First-principles data

| formula | symmetry | system | lab value | theory | remark | result |
|---|---|---|---|---|---|---|
| TaBiPb2O6 | No. 38 | -2.25% biaxial strain in the (001) plane, other dimensions held | - | DFT-PBE | - | computed VBM–CBM gap 1.27 eV |
| hexagonal WC | P-6m2 | - | a = 2.9, c = 2.828 Å (WC type), density = 15.7 g/cm³ (pore-free) | DFT-PBE | - | unit-cell parameter a 2.924 Å; unit-cell parameter c 2.851 Å; theoretical density 15.41 g/cc; average nearest-neighbor distance ⟨d_NN⟩ 2.209 Å; minimum first-shell distance around W 2.209 Å; longest W bond length in the first coordination shell 2.209 Å |
| SnHfTe4 | No. 74 | - | - | DFT-PBEsol | - | density of states within about 0.4 eV of the Fermi energy 0.495 states/eV per atom |
| LaSm | No. 166 | +0.75% uniaxial strain along [1-100] | - | DFT-PBE | - | computed VBM–CBM gap 0.00 eV |
| MgZn3S3Te | P3m1 | -1.5% uniaxial strain along [11-20] | - | PBE+D3(BJ) | - | cell volume per atom 22.5 Å3/atom |
| Fe3Mn2 | No. 69 | -2.4% biaxial strain in the (001) plane | - | MACE-MPA-0 (machine-learned potential) | - | cell volume per atom 10.7 Å3/atom |
| NbTaO5 | No. 6 | - | - | DFT-PBEsol | - | unit-cell parameter a 3.841 Å; lattice constant b 3.855 Å; unit-cell parameter c 6.774 Å; theoretical density 6.096 g/cc; average nearest-neighbor distance ⟨d_NN⟩ 1.922 Å; β angle of the conventional unit cell 106.0 degrees |
| ordered Ge1.5Si1.5N4 | No. 6 | - | - | DFT-PBE | - | cell volume per atom 11.7 Å3/atom |
| Fe3Mn | No. 123 | +2% biaxial strain in the (110) plane | - | RPBE | - | cell volume per atom 11.7 Å3/atom |
| Nb2LiNaO6 | No. 146 | - | - | DFT-PBE | - | harmonic mean of the directional hole effective masses 2.931 m0 |
| cubic strontium titanium oxide | - | - | band gap = 3.2 eV (bulk) | r2SCAN0 | - | computed VBM–CBM gap 4.42 eV |
| Ru6NbTa5 | No. 12 | at 4 GPa | - | DFT (r2SCAN) | - | longest Ru bond length in the first coordination shell 3.218 Å; dilatation ΔV/V -1.500 % |
| Ba3ReH7 | P63/mmc | - | - | PET-OMat-S (machine-learned potential) | - | wavenumber of the lowest-lying optical phonon at the Brillouin zone centre (negative if imaginary) -31.39 cm-1 |
| ordered Mg0.5Zn0.5Te | No. 156 | -0.8% biaxial strain in the (0001) plane | - | PBE+D3(BJ) | - | strain energy 1.237 meV atom⁻¹; average in-plane stress (tensile positive) -0.658 GPa |
| cubic LaAlO3 | Pm-3m | -3% uniaxial strain along [111] | unstrained LaAlO3 (amorphous): band gap = 5.6 eV | DFT (r2SCAN) | - | computed VBM–CBM gap 3.95 eV |
| molybdenum(IV) sulfide (MoS2) | - | freestanding sheet, +0.5% uniaxial strain along a shortest lattice vector | - | DFT-PBE | without LO-TO splitting | ω_max(Γ) 458 cm-1 |
| Al2GaInSe6 | No. 164 | +3% biaxial strain in the (10-10) plane, other dimensions held | - | PBE+D3(BJ) | - | density of states within about 0.2 eV of the Fermi energy 0.422 states/eV per atom; strain energy 10.91 meV atom⁻¹; average in-plane stress (tensile positive) 2.313 GPa |
| ordered Ge0.25Si0.75O2 | No. 5 | +0.5% biaxial strain in the (001) plane | - | HSE06@PBE | - | computed min. direct gap 6.562 eV |
| HfAl2PbO6 | No. 123 | at 6 GPa | - | PET-OMAD-S (machine-learned potential) | - | wavenumber of the lowest-lying optical phonon at the Brillouin zone centre (negative if imaginary) -216.1 cm-1 |
| MoWSSe3 | No. 156 | - | - | PET-OMat-S+D3(BJ) (machine-learned potential) | - | cell volume per atom 19.3 Å3/atom |
| Ga2AlN3 | No. 9 | -1.5% uniaxial strain along [100] | - | DFT-PBEsol | - | longest Ga bond length in the first coordination shell 1.952 Å; avg. transverse strain ε_T 0.387 % |
| GaFe3Mn3Si | No. 160 | - | - | DFT-PBE | doubtful | cell volume per atom 11.6 Å3/atom |
| InScSi2O7 | C2 | - | - | SevenNet-l3i5 (machine-learned potential) | - | Hill shear modulus 63.90 GPa; Young's modulus (Voigt–Reuss–Hill average) 168.2 GPa; polycrystalline Poisson's ratio ν (Hill average) 0.316; longitudinal sound speed in the polycrystalline material 7.638 km/s; shear sound speed (polycrystalline) 3.958 km/s; elastic Debye temperature θ_D 574.0 K |
| α-manganese monosulfide | - | on the lattice of CdS | unstrained MnS (α, Fm-3m): ordered moment = 5 μB (for Mn, 4.2 K) | DFT (LDA) | - | density of states within about 0.2 eV of the Fermi energy 0.239 states/eV per atom; average v_F 3.306 10⁵ m/s; spin polarisation near the Fermi level 25.78 %; largest atomic spin magnetic moment 4.812 Bohr magnetons |